DFT results

Co4HfZrSi4 (space group C2/m), ε_biax = +2% in the (100) plane, all other strains zero by PET-OMAD-S (machine-learned potential) → E_strained − E_unstrained 13.26 meV/atom, average in-plane normal stress (+ tensile, − compressive) 7.760 GPa
ordered Ge0.5Sn0.5I2, 2D form, biaxial in-plane strain ε = +1.5% by GGA-PBE → E_strained − E_unstrained 1.764 meV/atom, average in-plane stress (tensile positive) 0.347 N/m
orthorhombic tridymite (SiO2) (space group C222_1), +1.5% uniaxial deformation along [010] by GGA-PBEsol → E_strained − E_unstrained 0.586 meV/atom, axial stress under uniaxial loading (tensile positive) 1.005 GPa
ordered In0.75Ga0.25N (space group Cm), +1.2% biaxial strain parallel to (001) by GFN1-xTB (tight binding) → E_strained − E_unstrained 1.784 meV/atom, average in-plane normal stress (+ tensile, − compressive) 1.441 GPa
Ta3Ru2 (space group P4/mmm), +1% biaxial strain in the (100) plane by PET-MAD-S 1.6 (machine-learned potential) → E_strained − E_unstrained 1.881 meV/atom, average in-plane normal stress (+ tensile, − compressive) 1.835 GPa
hcp Ag (space group P6_3/mmc), +3% biaxial strain parallel to (0001) by GGA-PBEsol (remark: doubtful) → E_strained − E_unstrained 16.91 meV/atom
alpha-NiS, +2.4% shear, axes [11-20] and [1-100] by CHGNet 0.3.0 (machine-learned potential) → E_strained − E_unstrained -0.738 meV/atom, shearing stress (τ) -0.467 GPa
HfTaTiVSi8 (space group Cm), +2% uniaxial strain along [010], other dimensions held by MACE-MPA-0 (machine-learned potential) → E_strained − E_unstrained 4.795 meV/atom, axial stress under uniaxial loading (tensile positive) 5.111 GPa
ZnSiO3 (space group R32), ε_biax = +2% in the (0001) plane, all other strains zero by MACE-MPA-0 (machine-learned potential) → E_strained − E_unstrained 10.96 meV/atom, average in-plane normal stress (+ tensile, − compressive) 9.061 GPa
Cs2Pb2Cl3Br3 (space group Cm), -1.6% biaxial strain parallel to (100) by PET-OMAD-S+D3(BJ) (machine-learned potential) → E_strained − E_unstrained 1.835 meV/atom, average in-plane normal stress (+ tensile, − compressive) -0.488 GPa
ordered GeS0.5Se0.5, 2D form, biaxial in-plane strain ε = +1.2% by GGA-PBEsol → E_strained − E_unstrained 2.019 meV/atom, average in-plane stress (tensile positive) 0.760 N/m
Fe2CoPd2Ni (space group Amm2), under uniaxial strain of +3% in the [010] direction, other dimensions fixed by PET-OMat-S (machine-learned potential) → E_strained − E_unstrained 7.129 meV/atom, axial stress under uniaxial loading (tensile positive) 5.802 GPa